DFT results

At the HSE06 level, amorphous InGaZnO4 containing one interstitial O2 molecule (next to a void, where at charge 0 it settles as molecular O2 in the triplet state, both O atoms lacking bonds to metal cations) (remark: a learned potential made the glass; not checked against measurements, and a related check on crystals missed; one site in one model) shows a (1-/2-) level's depth below the conduction band minimum of 0.25 eV.